* (100) crystal plane of beta-phase ZrF₄, as a surface, ligand transfer F* + GaCl3 → Cl* + GaFCl2, which hands Cl to a top Zr atom (originally bonded to 6 F), 1.54 nm² supercell: transition-state theory on HSE06-D3(BJ)//r2SCAN+rVV10 (remark: r2SCAN+rVV10 missed its lab check on barriers; a higher saddle may lie on the way; the products lie above the transition state) log10 of the kinetic constant in s⁻¹ for the adsorbed molecule passing over the barrier at 150 °C 5.8, log10 of the kinetic constant in s⁻¹ for the adsorbed molecule passing over the barrier at 250 °C 7.0, log10 of the kinetic constant in s⁻¹ for the adsorbed molecule passing over the barrier at 350 °C 7.8
* fluorinated β-Ga₂O₃(010) with 11.6 F/nm², ligand transfer F* + SiH2Cl2 → Cl* + SiH2FCl, which hands Cl to a top Ga atom (originally bonded to 3 F and 2 O), 1.37 nm² supercell: transition-state theory on r2SCAN+rVV10 (remark: this method missed its lab check on barriers; a lower path may exist; the surface is metastable, as it has a lower form) log10 of the kinetic constant in s⁻¹ for the adsorbed molecule passing over the barrier at 150 °C 11.6, log10 of the kinetic constant in s⁻¹ for the adsorbed molecule passing over the barrier at 250 °C 11.8, log10 of the kinetic constant in s⁻¹ for the adsorbed molecule passing over the barrier at 350 °C 12.0
* θ-TaN(0001) terminated by a full layer of NH at the sites of the next N layer, reaction N-H* + Hf(NMe2)4 → N-Hf(NMe2)3* + HNMe2 (first ligand exchange), 0.89 nm² supercell: transition-state theory on r2SCAN+rVV10 (remark: this method missed its lab check on barriers; a higher saddle may lie on the way; crowded by its periodic images; its electronic state is in doubt) log10[k(100 °C)/s⁻¹], starting from the adsorbed state 6.8, log10[k(200 °C)/s⁻¹], starting from the adsorbed state 8.1, log10[k(300 °C)/s⁻¹], starting from the adsorbed state 8.9, log10[k(400 °C)/s⁻¹], starting from the adsorbed state 9.5
* β-Si₃N₄(0001) terminated with 6.0 NH₂ and 6.0 NH groups per nm², reaction B-N-H* + BCl3 → B-N-BCl2* + HCl (next cycle's ligand exchange; following N-H* + BCl3 → N-BCl2* + HCl and then N-BCl2* + NH3 → N-BCl(NH2)* + HCl and then N-BCl(NH2)* + NH3 → N-B(NH2)2* + HCl; the grafted B is bonded to one NH of the surface), cell area 1.50 nm²: transition-state theory on HSE06-D3(BJ)//r2SCAN+rVV10 (remark: r2SCAN+rVV10 missed its lab check on barriers; the products lie above the transition state) base-10 log of the elementary-step rate constant, in s⁻¹, from the adsorbed initial state at 100 °C 9.4, base-10 log of the elementary-step rate constant, in s⁻¹, from the adsorbed initial state at 200 °C 10.1, base-10 log of the elementary-step rate constant, in s⁻¹, from the adsorbed initial state at 300 °C 10.6, base-10 log of the elementary-step rate constant, in s⁻¹, from the adsorbed initial state at 400 °C 10.9
* Ta(110) with 0.8×10¹⁴ F/cm² on its terrace, etch step *TaOF + *F → TaOF2(g) (the Ta is an adatom, and takes F from the terrace), 1.23 nm² supercell: transition-state theory on RPBE//r2SCAN+rVV10 (remark: not checked against measurements; a higher saddle may lie on the way; its electronic state is in doubt; the products lie above the transition state) log10 of the first-order rate constant k (s⁻¹) for crossing the barrier at 25 °C 0.4, log10 of the first-order rate constant k (s⁻¹) for crossing the barrier at 250 °C 5.7, log10 of the first-order rate constant k (s⁻¹) for crossing the barrier at 600 °C 8.5
* unpassivated In₀.₅Ga₀.₅As(110) surface, etch step *AsH2 + *AsH → *As + AsH3(g) (AsH3 forming from AsH2 and a neighbouring AsH; once the site has reacted with 3 HBr), cell area 1.46 nm²: transition-state theory on HSE06-D3(BJ)//r2SCAN+rVV10 (remark: not checked against measurements; a higher saddle may lie on the way; the alloy is an ordered stand-in; the initial surface may have a lower form) log₁₀[k(25 °C)/s⁻¹] for the barrier-crossing step -18.5, log₁₀[k(250 °C)/s⁻¹] for the barrier-crossing step -4.7, log₁₀[k(600 °C)/s⁻¹] for the barrier-crossing step 2.8
* GaN(101̄0) passivated with one NH₂ group per top-layer Ga and one H atom per top-layer N, reaction N-H* + AlMe3 → N-AlMe2* + CH4 (first ligand exchange), cell area 0.99 nm²: transition-state theory on HSE06-D3(BJ)//r2SCAN+rVV10 (remark: r2SCAN+rVV10 missed its lab check on barriers) base-10 log of the elementary-step rate constant, in s⁻¹, from the adsorbed initial state at 100 °C -2.3, base-10 log of the elementary-step rate constant, in s⁻¹, from the adsorbed initial state at 200 °C 0.8, base-10 log of the elementary-step rate constant, in s⁻¹, from the adsorbed initial state at 300 °C 2.9, base-10 log of the elementary-step rate constant, in s⁻¹, from the adsorbed initial state at 400 °C 4.3
* clean InAs(110) surface, reaction Te(C2H5)2(g) → TeC2H5* + C2H5* (dissociative adsorption; TeC2H5 goes to the In atom and C2H5 to the As atom) at two bonded surface atoms (bare In and bare As), 1.57 nm² supercell: transition-state theory on ωB97M-V//r2SCAN+rVV10 (remark: r2SCAN+rVV10 missed its lab check on barriers) log10[k(400 °C)/s⁻¹], starting from the adsorbed state -3.2, log10[k(550 °C)/s⁻¹], starting from the adsorbed state -0.1, log10[k(700 °C)/s⁻¹], starting from the adsorbed state 2.0
* α-Al₂O₃(0001) hydroxylated to 15.3 bridging OH/nm², reaction O-H* + SnCl4 → O-SnCl3* + HCl (first ligand exchange), cell area 1.37 nm²: transition-state theory on rev-vdW-DF2//r2SCAN+rVV10 (remark: r2SCAN+rVV10 missed its lab check on barriers; the products lie above the transition state) base-10 log of the elementary-step rate constant, in s⁻¹, from the adsorbed initial state at 100 °C 4.8, base-10 log of the elementary-step rate constant, in s⁻¹, from the adsorbed initial state at 200 °C 6.4, base-10 log of the elementary-step rate constant, in s⁻¹, from the adsorbed initial state at 300 °C 7.5, base-10 log of the elementary-step rate constant, in s⁻¹, from the adsorbed initial state at 400 °C 8.2
* hydroxylated bixbyite In2O3(111), with 3.4 bridging OH per nm², reaction O-SnMe3* + H2O → O-SnMe2(OH)* + CH4 (co-reactant's ligand exchange; following O-H* + SnMe4 → O-SnMe3* + CH4; the grafted Sn is bonded to one O of the surface), 1.78 nm² cell: transition-state theory on ωB97M-V//r2SCAN+rVV10 (remark: r2SCAN+rVV10 missed its lab check on barriers; a higher saddle may lie on the way; the barrier may be largely the molecule's release from another site) log10[k(400 °C)/s⁻¹], starting from the adsorbed state -0.5
* SiO₂(101) (α-cristobalite, 4.9 single silanols/nm²), reaction O-SiH2(NMe2)* + H2O → O-SiH2(OH)* + HNMe2 (co-reactant's ligand exchange; following O-H* + SiH2(NMe2)2 → O-SiH2(NMe2)* + HNMe2; the grafted Si is bonded to one O of the surface), cell area 1.63 nm²: transition-state theory on HSE06-D3(BJ)//r2SCAN+rVV10 (remark: r2SCAN+rVV10 missed its lab check on barriers) base-10 log of the elementary-step rate constant, in s⁻¹, from the adsorbed initial state at 300 °C 5.5, base-10 log of the elementary-step rate constant, in s⁻¹, from the adsorbed initial state at 400 °C 6.3
* hydroxylated hexagonal La₂O₃(0001) with a surface OH concentration of 10.0 × 10¹⁴ cm⁻², reaction O-H* + O-AlMe(OiPr)* → (O)2Al(OiPr)* + CH4 (later ligand exchange; following O-H* + AlMe2(OiPr) → O-AlMe(OiPr)* + CH4; the grafted Al is bonded to one O and one OH of the surface), 1.20 nm² supercell: transition-state theory on ωB97M-V//r2SCAN+rVV10 (remark: r2SCAN+rVV10 missed its lab check on barriers; may be largely strain) base-10 logarithm of the barrier-crossing rate constant in s⁻¹ at 100 °C -9.2, base-10 logarithm of the barrier-crossing rate constant in s⁻¹ at 200 °C -4.5, base-10 logarithm of the barrier-crossing rate constant in s⁻¹ at 300 °C -1.5, base-10 logarithm of the barrier-crossing rate constant in s⁻¹ at 400 °C 0.7
* clean AlN(000-1)-2×2 with Al adatoms, reaction B(C2H5)3(g) → B(C2H5)2* + C2H5* (dissociative adsorption; B(C2H5)2 goes to the N rest atom and C2H5 to the Al adatom) at an adatom and the nearest rest atom (bare Al and bare N), 1.00 nm² cell: transition-state theory on HSE06-D3(BJ)//r2SCAN+rVV10 (remark: r2SCAN+rVV10 missed its lab check on barriers) log10[k(1100 °C)/s⁻¹], starting from the adsorbed state 11.8, log10[k(1350 °C)/s⁻¹], starting from the adsorbed state 12.0, log10[k(1600 °C)/s⁻¹], starting from the adsorbed state 12.2
* GaP(110), otherwise clean, reaction Cl* + H* → HCl(g) (recombinative desorption) at two bonded surface atoms (Ga-Cl and P-H), cell area 1.25 nm²: transition-state theory on HSE06-D3(BJ)//r2SCAN+rVV10 (remark: r2SCAN+rVV10 missed its lab check on barriers; the products lie above the transition state) common logarithm of the barrier-crossing rate coefficient in s⁻¹ at 400 °C 2.0, common logarithm of the barrier-crossing rate coefficient in s⁻¹ at 550 °C 4.0, common logarithm of the barrier-crossing rate coefficient in s⁻¹ at 700 °C 5.4
* otherwise H-covered diamond(110), reaction PH2* → PH* + H* (decomposition of an adsorbed fragment; the group's H moves to a surface C atom that is bonded to its site) at two bonded surface atoms (C-PH2 and bare C), 1.07 nm² cell: transition-state theory on RPBE//r2SCAN+rVV10 (remark: r2SCAN+rVV10 missed its lab check on barriers) common logarithm of the barrier-crossing rate coefficient in s⁻¹ at 700 °C 9.7, common logarithm of the barrier-crossing rate coefficient in s⁻¹ at 900 °C 10.3, common logarithm of the barrier-crossing rate coefficient in s⁻¹ at 1100 °C 10.7
* Si(001)-2×1 topped by a layer of Ge and otherwise clean, reaction SiHCl* → SiCl* + H* (decomposition of an adsorbed fragment; the group's H moves to a surface Ge atom that is two bonds from its site) bridging the two atoms of one dimer (Ge and Ge), cell area 2.36 nm²: transition-state theory on rev-vdW-DF2//r2SCAN+rVV10 (remark: r2SCAN+rVV10 missed its lab check on barriers) common logarithm of the barrier-crossing rate coefficient in s⁻¹ at 400 °C 6.3, common logarithm of the barrier-crossing rate coefficient in s⁻¹ at 600 °C 7.9, common logarithm of the barrier-crossing rate coefficient in s⁻¹ at 800 °C 8.9, common logarithm of the barrier-crossing rate coefficient in s⁻¹ at 1000 °C 9.5
* otherwise H-covered Si(001)-2×1, reaction Si2Cl6(g) → Si2Cl5* + Cl* (dissociative adsorption) at neighbouring atoms of two dimers in one row (bare Si and bare Si), 2.36 nm² cell: transition-state theory on HSE06-D3(BJ)//r2SCAN+rVV10 (remark: r2SCAN+rVV10 missed its lab check on barriers) log10[k(800 °C)/s⁻¹], starting from the adsorbed state 11.1, log10[k(1000 °C)/s⁻¹], starting from the adsorbed state 11.3
* otherwise H-covered Ge(001)-2×1, reaction SnCl2(g) → SnCl2* (addition to dangling bonds; the Sn atom bridges the two sites) at the two atoms of one dimer (bare Ge and bare Ge), 2.56 nm² cell: transition-state theory on r2SCAN+rVV10 (remark: this method missed its lab check on barriers; a barrierless path may exist; a lower path may exist) log10[k(300 °C)/s⁻¹], starting from the adsorbed state 4.9, log10[k(400 °C)/s⁻¹], starting from the adsorbed state 6.1, log10[k(500 °C)/s⁻¹], starting from the adsorbed state 7.0
* hydroxylated MgO(111), with 13.1 bridging OH per nm², reaction O-H* + Ti(NMe2)4 → O-Ti(NMe2)3* + HNMe2 (first ligand exchange), cell area 0.91 nm²: transition-state theory on r2SCAN+rVV10 (remark: this method missed its lab check on barriers; a higher saddle may lie on the way; crowded by its periodic images) base-10 log of the elementary-step rate constant, in s⁻¹, from the adsorbed initial state at 100 °C 2.8, base-10 log of the elementary-step rate constant, in s⁻¹, from the adsorbed initial state at 200 °C 4.9, base-10 log of the elementary-step rate constant, in s⁻¹, from the adsorbed initial state at 300 °C 6.3, base-10 log of the elementary-step rate constant, in s⁻¹, from the adsorbed initial state at 400 °C 7.3
* wurtzite ZnO(0001) with a bridging hydroxyl coverage of 5.6 OH/nm², reaction O-In(acac)2* + H2O → O-In(OH)(acac)* + Hacac (co-reactant's ligand exchange; following O-H* + In(acac)3 → O-In(acac)2* + Hacac; the grafted In is bonded to one O and one OH of the surface), 1.08 nm² supercell: transition-state theory on RPBE//r2SCAN+rVV10 (remark: r2SCAN+rVV10 missed its lab check on barriers; a lower path may exist; the polar slab has an unscreened field; this method's largest rise lies between other states) decadic logarithm of the kinetic constant in 1/s for an intermediate crossing the barrier at 400 °C 8.6
* otherwise H-saturated 3C-SiC(001)-2×1 slab, reaction PH3(g) → PH2* + H* (dissociative adsorption) at the two atoms of one dimer (bare Si and bare Si), 1.52 nm² supercell: transition-state theory on HSE06-D3(BJ)//r2SCAN+rVV10 (remark: r2SCAN+rVV10 missed its lab check on barriers) log10[k(1100 °C)/s⁻¹], starting from the adsorbed state 11.2, log10[k(1350 °C)/s⁻¹], starting from the adsorbed state 11.5, log10[k(1600 °C)/s⁻¹], starting from the adsorbed state 11.6
* hydroxylated anatase TiO₂(001) surface with a terminal OH density of 4.7 nm⁻², reaction (O)2Ti(NMe2)2* + H2O → (O)2Ti(NMe2)(OH)* + HNMe2 (co-reactant's ligand exchange; following O-H* + Ti(NMe2)4 → O-Ti(NMe2)3* + HNMe2 and then O-H* + O-Ti(NMe2)3* → (O)2Ti(NMe2)2* + HNMe2; the grafted Ti is bonded to two O of the surface), 1.28 nm² supercell: transition-state theory on r2SCAN+rVV10 (remark: this method missed its lab check on barriers; other bonds change too; the starting fragment isn't quite the equation's) log10[k(100 °C)/s⁻¹], starting from the adsorbed state 2.0, log10[k(200 °C)/s⁻¹], starting from the adsorbed state 4.2, log10[k(300 °C)/s⁻¹], starting from the adsorbed state 5.5, log10[k(400 °C)/s⁻¹], starting from the adsorbed state 6.5
* HfF₄ (1̄11), ligand transfer F* + Hacac → acac* + HF, which hands acac to a top Hf atom (originally bonded to 6 F), 1.78 nm² supercell: transition-state theory on r2SCAN+rVV10 (remark: this method missed its lab check on barriers) log10 of the kinetic constant in s⁻¹ for the adsorbed molecule passing over the barrier at 150 °C 2.8, log10 of the kinetic constant in s⁻¹ for the adsorbed molecule passing over the barrier at 250 °C 4.6, log10 of the kinetic constant in s⁻¹ for the adsorbed molecule passing over the barrier at 350 °C 5.8
* Pt(111) surface, no adsorbates or surface termination groups, reaction OMe* + H* → MeOH (ligand's removal by adsorbed hydrogen; following MeOH → OMe* + H*), 1.07 nm² supercell: transition-state theory on RPBE//r2SCAN+rVV10 (remark: not checked against measurements; its electronic state is in doubt) base-10 logarithm of the barrier-crossing rate constant in s⁻¹ at 100 °C 9.1, base-10 logarithm of the barrier-crossing rate constant in s⁻¹ at 200 °C 9.9, base-10 logarithm of the barrier-crossing rate constant in s⁻¹ at 300 °C 10.4, base-10 logarithm of the barrier-crossing rate constant in s⁻¹ at 400 °C 10.7
* (110) surface of GaAs capped with one OH on each top-layer Ga and one H on each top-layer As, etch step *Ga + *AsH + HF(g) + NH3(g) → *Ga-F + *AsH-H + NH3(g) (HF splitting its H-F bond over Ga and AsH, with NH3 as the proton's relay), 1.35 nm² supercell: transition-state theory on RPBE//r2SCAN+rVV10 (remark: not checked against measurements; the products lie above the transition state; the surface is metastable, as it has a lower form; this method's largest rise lies between other states) log10 of the kinetic constant in s⁻¹ for going from an intermediate over the transition state at 25 °C -9.9, log10 of the kinetic constant in s⁻¹ for going from an intermediate over the transition state at 250 °C 0.8, log10 of the kinetic constant in s⁻¹ for going from an intermediate over the transition state at 600 °C 6.7
* hydroxylated rutile SnO₂(110) with 4.7 terminal OH and 4.7 bridging OH per nm², reaction O-H* + O-SnBr3* → (O)2SnBr2* + HBr (later ligand exchange; following O-H* + SnBr4 → O-SnBr3* + HBr; the grafted Sn is bonded to one O and one OH of the surface), 1.29 nm² supercell: transition-state theory on rev-vdW-DF2//r2SCAN+rVV10 (remark: r2SCAN+rVV10 missed its lab check on barriers; sensitive to the slab's thickness; the products lie above the transition state) base-10 logarithm of the barrier-crossing rate constant in s⁻¹ at 100 °C 1.1, base-10 logarithm of the barrier-crossing rate constant in s⁻¹ at 200 °C 3.7, base-10 logarithm of the barrier-crossing rate constant in s⁻¹ at 300 °C 5.5, base-10 logarithm of the barrier-crossing rate constant in s⁻¹ at 400 °C 6.7
* InF₃ (011̄2), ligand transfer F* + GaCl3 → Cl* + GaFCl2, which hands Cl to a top In atom (originally bonded to 6 F), 1.17 nm² supercell: transition-state theory on HSE06-D3(BJ)//r2SCAN+rVV10 (remark: r2SCAN+rVV10 missed its lab check on barriers; a higher saddle may lie on the way; the products lie above the transition state) log10 of the kinetic constant in s⁻¹ for the adsorbed molecule passing over the barrier at 150 °C 1.7, log10 of the kinetic constant in s⁻¹ for the adsorbed molecule passing over the barrier at 250 °C 3.6, log10 of the kinetic constant in s⁻¹ for the adsorbed molecule passing over the barrier at 350 °C 4.9
* a-AlOF, ligand transfer F* + Ga(NMe2)3 → NMe2* + GaF(NMe2)2, which hands NMe2 to a top Al atom (originally bonded to 4 F and 2 O), 1.39 nm² supercell: transition-state theory on RPBE//r2SCAN+rVV10 (remark: r2SCAN+rVV10 missed its lab check on barriers; a higher saddle may lie on the way; a lower path may exist; one site of one small amorphous model; the barrier may be largely the molecule's release from another site; the starting site has a lower form) log10 of the kinetic constant in s⁻¹ for the adsorbed molecule passing over the barrier at 150 °C -25.3, log10 of the kinetic constant in s⁻¹ for the adsorbed molecule passing over the barrier at 250 °C -18.3, log10 of the kinetic constant in s⁻¹ for the adsorbed molecule passing over the barrier at 350 °C -13.5